Simulation summary

MgPd2Ag [P4/mmm] by optB88-vdW → lowest zone-centre optic mode frequency (negative when imaginary) 92.33 cm^-1
Nb2SeS [Cm], +1% biaxial strain in the (001) plane by r2SCAN → electronic density of states near the Fermi level (within about 0.4 eV) 0.625 states/eV per atom, strain energy 3.109 meV per atom, mean in-plane stress σ_∥ (positive = tensile) 3.186 GPa
TiNbNi2Al4 [Pmm2] by PET-OMat-S (machine-learned potential) → compression modulus 132 GPa
double perovskite barium manganese tungstate by HSE06 (remark: not the ground state) → calculated band gap 2.02 eV
SrZrTeO6 [P312] by HSE06 → conduction-band effective mass 0.56 m_0
La2SnBr2 [R-3m], -1% biaxial strain in the (0001) plane by LDA (remark: doubtful: the gap is so narrow that the bands may be crossed or inverted) → calculated band gap 0.13 eV
Sr2HfNiO6 [P4/mmm], -0.75% biaxial strain in the (110) plane by r2SCAN (remark: doubtful: the average over energy may be far from the value at the Fermi level itself, and can even change the other way) → electronic density of states near the Fermi level (within about 0.2 eV) 0.400 states/eV per atom
Mn6SiC2F6 [P-31m] by HSE06 → largest atomic spin magnetic moment 4.182 μB